First-principles data

| compound | symmetry | system | method | remark | result |
|---|---|---|---|---|---|
| Zr3PbO8 | I-42m | - | AM05 | - | theoretical E_gap 2.2 eV |
| Ag2MgSiO4 | C2/m | - | r2SCAN meta-GGA | - | enthalpy of formation -1.9 eV/atom |
| TiRhNi2 | I4/mmm | - | MACE-MPA-0 (machine-learned potential) | without LO-TO splitting | highest-frequency Γ mode without LO–TO splitting 217 1/cm |
| PbRuTeO6 | P312 | +1% (0001) biaxial strain | r2SCAN meta-GGA | - | volume per atom 14 Å^3/atom |
| K2Ca2IBr5 | Amm2 | - | HSE06 hybrid DFT | - | crystal density 3.279 g/cm^3; ⟨dNN⟩ 3.024 Å; unit-cell parameter a 11.24 Å; unit cell dimension b 4.298 Å; unit cell dimension c 14.36 Å; mean separation ⟨d⟩ between bromine and its 2 closest neighbors 2.920 Å |
| NbPt2 | Fd-3m | - | DFT (PBEsol) | - | VRH Poisson's ratio 0.291; polycrystalline longitudinal elastic wave velocity vl 5.171 km/s; S-wave velocity of the polycrystalline material 2.810 km/s; Debye temperature from elastic wave velocities 368.5 K |
| RbLaO2 | R3m | - | revTPSS | - | theoretical direct gap Eg,dir 3.950 eV |
| Sc3PtNi2 | P4/mmm | - | rev-vdW-DF2 | - | volume per atom 16 Å^3/atom |
| CdSnP2 chalcopyrite | - | sheared by +3% between the [110] and [001] axes | MACE-MPA-0 (machine-learned potential) | - | softest optical mode frequency at q = 0 (negative if unstable) 52.12 1/cm |
| SrK2SiS3Se | P1 | - | DFT (PBEsol) | - | softest optical mode frequency at q = 0 (negative if unstable) 67.28 1/cm; ⟨ε∞⟩ 4.443; zero-frequency electronic refractive index (directional average) 2.108 |
| PoGa2S4 | I4/m | - | MN15-L | - | theoretical direct gap Eg,dir 2.431 eV |
| Al7NP6 | I-4m2 | - | DFT (PBEsol) | - | electron effective mass 0.42 m₀ |
| TiPd2 | I4/mmm | -3% uniaxial strain along [001], other dimensions held | r2SCAN meta-GGA | - | softest optical mode frequency at q = 0 (negative if unstable) 151.4 1/cm |
| Rb2SeBr4 | I4/mmm | - | BLYP | - | volume per atom 44 Å^3/atom |
| Nb3IrNi2 | P4/mmm | - | HSE06 hybrid DFT | - | volume per atom 15 Å^3/atom |
| Mg2Zn3STe4 | R3m | - | r2SCAN meta-GGA | - | volume per atom 29 Å^3/atom |